Calculated properties

crystal & space group & system & functional & residual (zero-temperature) resistivity [μΩ-cm] & specific residual resistivity of the defects ρ$_0$/c [μΩ cm per % of sites] \\
\hline
NiAl (nickel monoaluminide) & Pm-3m & randomly distributed Si_Al substitutional defects, concentration 12% on the aluminum sublattice, 6.1 per 100 sites overall, frozen ions, orientationally averaged & r2SCAN + Kubo-Greenwood on PBEsol geometries & 3.7 & 0.60 \\